Task: estimate the rSCAN result for Al4W2Mo3 (P-3m1).
Answer: electronic density of states near the Fermi level (within about 0.2 eV) 0.843 states/eV per atom

Task: estimate the GGA-PBEsol result for Hg7Cu (Fmmm).
Answer: volumetric mass density 14.21 g cm⁻³, avg. NN distance rNN 2.844 Å, lattice constant a 5.684 Å, unit-cell edge length b 7.772 Å, c lattice constant 15.53 Å and average of the 12 shortest interatomic distances from the Hg site 3.177 Å